Calculated properties

crystal & symmetry & method & ion-clamped dielectric constant from the HSE06 hybrid functional \\
\hline
Al$_2$GaSc$_3$ZnO$_{10}$ & #15 & HSE06, on the structure from r2SCAN & 3.62 \\